Calculated properties

Formula; Space group; Case; Theory; Remark; Result
pristine p(2×2)-reconstructed Ge(100) with buckled dimers; -; C atom (bonded to 3 C) of intact adsorbed Ru(EtCp)2, 0.78 nm⁻² coverage; r2SCAN on r2SCAN+rVV10 geometries; "partly dissociated, with a bond stretched by over 18%; less sure, as electrons probably drifted into a level that the hole pulls down"; "q_Bader(C) with the core hole (hole charge included) -1.20 e; change in adsorbate Bader electron population from the ground state to the core-hole state (overestimates electron transfer) 0.49"
clean α-Al₂O₃(11̄02) surface; -; C atom (bonded to 2 H, C and S) of intact adsorbed EtSH, 0.82 nm⁻² coverage; r2SCAN on r2SCAN+rVV10 geometries; at best metastable, as a reacted form is lower; "Bader effective charge of carbon in the ground state -0.09 e; q_Bader(C) with the core hole (hole charge included) -1.08 e; change in adsorbate Bader electron population from the ground state to the core-hole state (overestimates electron transfer) 0.16"
ZrB2; P6/mmm; interstitial C, most stable site, C next to 2 B; DFT-r2SCAN; -; "Bader charge on C -2.50 e; carbon atomic volume V from Bader partitioning 10.9 Å^3"
OSiMe3- and OH-terminated amorphous SiO₂ (2.1 and 2.1 per nm², respectively); -; "surface C atom (bonded to 3 H, and to C of the adsorbate; level with the adsorbate-free surface's top heavy atom) beside reacted CO (turned into C2H3O (with CH3 from the slab, on Si)), 0.69 nm⁻² coverage"; r2SCAN on r2SCAN+rVV10 geometries; "one small patch, and a learned potential made the glass; the surface is metastable, as it has a lower form; other products may be lower"; "Bader effective charge of carbon in the ground state -0.09 e; q_Bader(C) with the core hole (hole charge included) -1.16 e"
pristine copper (111) substrate; -; C atom (bonded to N and 3 C) of intact adsorbed tBuNH2, 1.14 nm⁻² coverage; r2SCAN on r2SCAN+rVV10 geometries; the hole is probably overscreened in this small cell; "q_Bader(C) with the core hole (hole charge included) -0.72 e; change in adsorbate Bader electron population from the ground state to the core-hole state (overestimates electron transfer) 0.36"
W(110) surface with a 1/2 ML (2×1) oxygen overlayer in threefold sites; -; "C atom (in C2H5S; bonded to 3 H and C) of reacted EtSH (split into C2H5S (on W) and H (on W)), 0.88 nm⁻² coverage"; r2SCAN on r2SCAN+rVV10 geometries; other products may be lower; "Bader effective charge of carbon in the ground state 0.00 e; q_Bader(C) with the core hole (hole charge included) -1.12 e; change in adsorbate Bader electron population from the ground state to the core-hole state (overestimates electron transfer) 0.43"
hydroxylated wurtzite ZnO(101̄0) (OH_t 3.0 nm⁻², OH_br 3.0 nm⁻², H₂O 3.0 nm⁻²); -; "C atom (in C2H6In; bonded to 3 H and In; one of 2 alike) of the adsorbed product of the step O-H* + InMe3 → O-InMe2* + CH4, 0.75 nm⁻² coverage"; r2SCAN on r2SCAN+rVV10 geometries; the product may have lower forms; "Bader effective charge of carbon in the ground state -0.40 e; q_Bader(C) with the core hole (hole charge included) -1.20 e; change in adsorbate Bader electron population from the ground state to the core-hole state (overestimates electron transfer) 0.13"
4H-silicon carbide; -; defect pair of substitutional Al on the Si site and a vacancy on the C sublattice, 4H polytype, charge -1, on the C site with 4 Si at 1.88 to 1.90 Å and the Si site with 4 C at 1.88 to 1.89 Å, atom: C with 3 Si at 1.84 to 1.86 Å and 1 Al at 1.97 Å, 2.0 Å from the defect; DFT-r2SCAN; "the ground state's spin is unsure; the vacancy's electrons may be shared out unevenly"; "ground-state partial charge on carbon from Bader analysis -2.77 e; change in C Bader charge relative to the perfect crystal -0.04 e"
bare diamond(100) with an (2×1) reconstruction of symmetric dimers; -; "surface C atom (bonded to H and 3 C; 0.1 Å above the adsorbate-free surface's top heavy atom) beside reacted Hf(NMe2)4 (split into C8H23HfN4 (on C) and H (on C)), 0.99 nm⁻² coverage"; r2SCAN on r2SCAN+rVV10 geometries; other products may be lower; "Bader effective charge of carbon in the ground state 0.02 e; q_Bader(C) with the core hole (hole charge included) -0.99 e"
bare monoclinic ZrO2(-111); -; "C atom (in C2H5; bonded to 2 H and C, and to Zr of the surface; C-C 1.53 Å, C-surface Zr 2.39 Å) of the adsorbed product of the step ZnEt* → Zn* + Et* (earlier: ZnEt2 dissociates at its bond to Et), coverage 0.75 per nm²"; r2SCAN on r2SCAN+rVV10 geometries; the product may have lower forms; "Bader effective charge of carbon in the ground state -0.42 e; q_Bader(C) with the core hole (hole charge included) -1.19 e; change in adsorbate Bader electron population from the ground state to the core-hole state (overestimates electron transfer) 0.31"
bare θ-TaN(0001), ending in Ta; -; "C atom (in C2H5; bonded to 2 H and C, and to 3 Ta of the surface) of reacted EtSH (split into C2H5 (on Ta), S (on Ta) and H (on Ta)), 1.12 nm⁻² coverage"; r2SCAN on r2SCAN+rVV10 geometries; "the surface is metastable, as it has a lower form; other products may be lower"; "Bader effective charge of carbon in the ground state -0.63 e; q_Bader(C) with the core hole (hole charge included) -1.27 e; change in adsorbate Bader electron population from the ground state to the core-hole state (overestimates electron transfer) 0.68"
Hf; P63/mmc; C migration by the interstitial mechanism, at the highest saddle for diffusion in three dimensions, C next to 5 Hf; DFT-r2SCAN; -; "Bader charge on C -1.98 e; carbon atomic volume V from Bader partitioning 14.3 Å^3"
pristine (0001) facet of hexagonal-phase La₂O₃; -; "C atom (in C4F3; bonded to 2 C and F) of reacted hexafluorobutadiene (split into 3 × F (on La) and C4F3 (on La and O)), 0.83 nm⁻² coverage"; r2SCAN on r2SCAN+rVV10 geometries; other products may be lower; Bader effective charge of carbon in the ground state 0.49 e
clean NiSi(010) (Pnma setting, b the shortest axis); -; "C atom (in C6H7; bonded to H and 2 C, and to Si of the surface) of reacted Pt(MeCp)Me3 (split into C2H6Pt (on Ni and Si), C6H7 (on Ni and Si) and CH3 (on Si)), 0.89 nm⁻² coverage"; r2SCAN on r2SCAN+rVV10 geometries; "the thin slab distorts; the surface is metastable, as it has a lower form; other products may be lower"; "Bader effective charge of carbon in the ground state -0.64 e; q_Bader(C) with the core hole (hole charge included) -1.37 e; change in adsorbate Bader electron population from the ground state to the core-hole state (overestimates electron transfer) 0.72"
NH₂- and NH-covered beta-phase Si₃N₄(0001) (6.0 and 6.0 per nm², respectively); -; "C atom (in a molecule with no bond to the surface; bonded to 3 H and C; one of 6 alike) of intact adsorbed W(NtBu)2(NMe2)2, 0.67 nm⁻² coverage"; r2SCAN on r2SCAN+rVV10 geometries; -; "Bader effective charge of carbon in the ground state 0.01 e; q_Bader(C) with the core hole (hole charge included) -1.08 e; change in adsorbate Bader electron population from the ground state to the core-hole state (overestimates electron transfer) 0.04; spread of the C 1s initial-state shifts across like atoms (highest minus lowest) 0.30 eV"
clean p(2×2)-reconstructed Si₀.₅Ge₀.₅(100) surface with asymmetric dimers; -; "C atom (in C8H13Pt; bonded to 3 H and C) of reacted Pt(MeCp)Me3 (split into C8H13Pt (on Ge and Si) and CH3 (on Si)), 0.82 nm⁻² coverage"; r2SCAN on r2SCAN+rVV10 geometries; "one random arrangement of the alloy; other products may be lower"; "Bader effective charge of carbon in the ground state -0.05 e; q_Bader(C) with the core hole (hole charge included) -1.16 e; change in adsorbate Bader electron population from the ground state to the core-hole state (overestimates electron transfer) 0.28"